According to DFT-r2SCAN, K2NbO6Ta (R3m) has an ion-clamped dielectric constant (r²SCAN) of 4.92.